Calculated properties

## bare Mo(110), surface Mo atom (bonded to 10 Mo, and to Br of the adsorbate; level with the adsorbate-free surface's top heavy atom; one of 6 alike) beside reacted Br2 (split into 2 × Br (on Mo)), coverage 0.89 per nm²
r2SCAN ΔSCF on r2SCAN+rVV10 geometries results
remark: other products may be lower
Mo 3d5/2 core-level binding energy relative to E_F (calibrated against one experimental peak): 227.72 eV
Mo 3d5/2 relative binding energy (substrate line set to zero): -0.17 eV
Mo 3d5/2 XPS shift due to initial-state effects, measured from the substrate's own peak: -0.02 eV
final-state (screening) contribution to the Mo 3d5/2 binding energy shift from the substrate line: -0.15 eV